## vanadium(III) nitride (VN), (11-20) surface slab, around 8 angstroms thick, outermost vanadium swapped out for tungsten
DFT-PBEsol results
remark: doubtful
avg. NN distance r$_{NN}$: 2.013 angstrom
thickness between the outermost atoms: 6.809 angstrom
shortest interatomic distance between a substituted site and the remainder of the film: 1.976 angstrom

## h-zirconium ruthenium phosphide, (10-10)-oriented surface, 16.7 Å thick film
DFT-PBEsol results
avg. NN distance r$_{NN}$: 2.511 angstrom
separation of the film's two opposite outermost atomic planes: 15.40 angstrom
minimum interatomic distance: 2.409 angstrom

## antifluorite dipotassium monoxide, (110)-oriented surface, 6.7 Å thick film
DFT (r2SCAN) results
avg. NN distance r$_{NN}$: 2.676 angstrom
separation of the film's two opposite outermost atomic planes: 4.553 angstrom
minimum interatomic distance: 2.630 angstrom

## perovskite cadmium metastannate, (001)-oriented surface, 11.1 Å thick film
DFT-PBE results
avg. NN distance r$_{NN}$: 2.121 angstrom
separation of the film's two opposite outermost atomic planes: 10.18 angstrom
minimum interatomic distance: 2.006 angstrom

## SnPbSTe [Cm], (010) surface, 6.6 Å film
DFT-PBE results
avg. NN distance r$_{NN}$: 2.736 angstrom
separation of the film's two opposite outermost atomic planes: 4.602 angstrom
minimum interatomic distance: 2.546 angstrom

## C40 vanadium disilicide, (0001)-oriented surface, 4.2 Å thick film
DFT-PBE results
avg. NN distance r$_{NN}$: 2.455 angstrom
separation of the film's two opposite outermost atomic planes: 2.335 angstrom
minimum interatomic distance: 2.455 angstrom

## ordered Ge$_{0.5}$SiSn$_{0.5}$C [P3m1, #156], (11-20)-oriented surface, 7.0 Å thick film
DFT-PBEsol results
avg. NN distance r$_{NN}$: 1.976 angstrom
separation of the film's two opposite outermost atomic planes: 6.525 angstrom
minimum interatomic distance: 1.775 angstrom

## MnP-type nickel monosilicide [Pnma, #62], (100)-oriented surface, 5.2 Å thick film
DFT-PBE results
avg. NN distance r$_{NN}$: 2.286 angstrom
separation of the film's two opposite outermost atomic planes: 4.242 angstrom
minimum interatomic distance: 2.273 angstrom

## MgPb, (100) surface slab, roughly 11 angstroms thick, using the ordered phase's crystallographic axes, outermost magnesium atoms replaced by indium
DFT-PBEsol results
avg. NN distance r$_{NN}$: 3.167 angstrom
thickness between the outermost atoms: 8.536 angstrom

## PbCdS$_{2}$ [R-3m, #166], (11-20)-oriented surface, 4.0 Å thick film
DFT-PBEsol results
avg. NN distance r$_{NN}$: 2.538 angstrom
separation of the film's two opposite outermost atomic planes: 2.044 angstrom
minimum interatomic distance: 2.499 angstrom

## PbCaO$_{2}$ [Pmma, #51], (100)-oriented surface, 7.4 Å thick film
DFT-PBE results
avg. NN distance r$_{NN}$: 2.276 angstrom
separation of the film's two opposite outermost atomic planes: 5.027 angstrom
minimum interatomic distance: 2.219 angstrom

## ScAlO3 perovskite [Pnma], (001) surface, 9.8 Å film
DFT-PBEsol results
avg. NN distance r$_{NN}$: 1.915 angstrom
separation of the film's two opposite outermost atomic planes: 9.004 angstrom
minimum interatomic distance: 1.837 angstrom

## Hf3S4Se2 [C2/m], sheet, 1 layer
PBE+D3(BJ) results
avg. NN distance r$_{NN}$: 2.561 angstrom
thickness between the outermost atoms: 3.262 angstrom
unit-cell edge length a: 3.650 angstrom
cell length b: 18.94 angstrom

## ScVB$_{2}$ [P2$_{1}$/m, #11], (010)-oriented surface, 9.2 Å thick film
DFT-PBEsol results
avg. NN distance r$_{NN}$: 2.009 angstrom
separation of the film's two opposite outermost atomic planes: 8.286 angstrom
minimum interatomic distance: 1.686 angstrom

## ZrAgZnC2 [I-4m2], (100) surface, 8.1 Å film
DFT-PBE results
avg. NN distance r$_{NN}$: 2.099 angstrom
separation of the film's two opposite outermost atomic planes: 6.098 angstrom
minimum interatomic distance: 2.036 angstrom

## SnBiSbTe4 [R3m], sheet, 2 layers
rev-vdW-DF2 results
avg. NN distance r$_{NN}$: 3.095 angstrom
thickness between the outermost atoms: 25.17 angstrom
average interlayer spacing: 13.97 angstrom

## PdNi [P-6m2, #187], (11-20)-oriented surface, 6.6 Å thick film
DFT-PBEsol results
avg. NN distance r$_{NN}$: 2.432 angstrom
separation of the film's two opposite outermost atomic planes: 5.384 angstrom
minimum interatomic distance: 2.321 angstrom

## PdAuSn$_{2}$, (10-10) surface slab, around 15 angstroms thick, outermost tin swapped out for bismuth
DFT-PBE results
avg. NN distance r$_{NN}$: 2.761 angstrom
thickness between the outermost atoms: 13.42 angstrom
shortest interatomic distance between a substituted site and the remainder of the film: 2.838 angstrom

## epsilon-gallium monoselenide, freestanding sheet, 4-layer
PBE+D3(BJ) results
avg. NN distance r$_{NN}$: 2.467 angstrom
thickness between the outermost atoms: 28.64 angstrom
average interlayer spacing: 7.938 angstrom

## BiSbSeTe2 [C2/m], sheet, 2 layers
PBE+D3(BJ) results
avg. NN distance r$_{NN}$: 2.999 angstrom
thickness between the outermost atoms: 17.11 angstrom
average interlayer spacing: 9.912 angstrom

## TiNiGe$_{2}$ [Pmn2$_{1}$, #31], (100)-oriented surface, 5.8 Å thick film
DFT (r2SCAN) results
avg. NN distance r$_{NN}$: 2.480 angstrom
separation of the film's two opposite outermost atomic planes: 4.301 angstrom
minimum interatomic distance: 2.353 angstrom

## D03 triiron silicide, (110)-oriented surface, 4.0 Å thick film
DFT-PBE results
avg. NN distance r$_{NN}$: 2.414 angstrom
separation of the film's two opposite outermost atomic planes: 2.351 angstrom
minimum interatomic distance: 2.406 angstrom

## ordered In$_{0.5}$Ga$_{0.5}$Sb [P3m1, #156], (11-20)-oriented surface, 9.1 Å thick film
DFT-PBE results
avg. NN distance r$_{NN}$: 2.724 angstrom
separation of the film's two opposite outermost atomic planes: 7.627 angstrom
minimum interatomic distance: 2.655 angstrom

## rock-salt HfN [Fm-3m], (110) surface, 8.0 Å film
DFT-PBE results
avg. NN distance r$_{NN}$: 2.180 angstrom
separation of the film's two opposite outermost atomic planes: 6.248 angstrom
minimum interatomic distance: 2.136 angstrom

## RuCo$_{5}$ [C2/m, #12], (100)-oriented surface, 6.1 Å thick film
DFT-PBEsol results
avg. NN distance r$_{NN}$: 2.459 angstrom
separation of the film's two opposite outermost atomic planes: 4.101 angstrom
minimum interatomic distance: 2.452 angstrom

## ordered In$_{0.8}$Al$_{0.2}$P$_{0.8}$Sb$_{0.2}$ [I-4, #82], (100)-oriented surface, 14.0 Å thick film
DFT-PBEsol results
avg. NN distance r$_{NN}$: 2.491 angstrom
separation of the film's two opposite outermost atomic planes: 13.26 angstrom
minimum interatomic distance: 2.266 angstrom

## WIrO$_{4}$ [P2$_{1}$/c, #14], (001)-oriented surface, 10.4 Å thick film
DFT-PBE results
avg. NN distance r$_{NN}$: 1.907 angstrom
separation of the film's two opposite outermost atomic planes: 8.817 angstrom
minimum interatomic distance: 1.817 angstrom

## NbWS$_{2}$Se$_{2}$ [Cm, #8], freestanding sheet, 1 layer thick
PBE+D3(BJ) results
avg. NN distance r$_{NN}$: 2.464 angstrom
thickness between the outermost atoms: 3.282 angstrom
unit-cell edge length a: 3.307 angstrom
cell length b: 5.736 angstrom

## KLaC$_{2}$O$_{6}$ [Cm, #8], (010)-oriented surface, 5.2 Å thick film
DFT-PBEsol results
avg. NN distance r$_{NN}$: 1.526 angstrom
separation of the film's two opposite outermost atomic planes: 5.167 angstrom
minimum interatomic distance: 1.253 angstrom

## ordered GeTe$_{0.5}$Se$_{0.5}$ [Pmc2$_{1}$, #26], freestanding sheet, 2-layer
rev-vdW-DF2 results
remark: doubtful: the cells may differ in a second way, such as a distortion that only some of them made, so their differences needn't come from the stated change
avg. NN distance r$_{NN}$: 2.657 angstrom
thickness between the outermost atoms: 8.848 angstrom
average interlayer spacing: 5.970 angstrom

## GST225 (Ge$_{2}$Sb$_{2}$Te$_{5}$) [Cm, #8], (010)-oriented surface, 6.0 Å thick film
DFT-PBEsol results
avg. NN distance r$_{NN}$: 2.736 angstrom
separation of the film's two opposite outermost atomic planes: 3.604 angstrom
minimum interatomic distance: 2.681 angstrom

## LaPd2As2 [I4/mmm], (100) surface, 4.3 Å film
DFT-PBE results
avg. NN distance r$_{NN}$: 2.592 angstrom
separation of the film's two opposite outermost atomic planes: 3.344 angstrom
minimum interatomic distance: 2.487 angstrom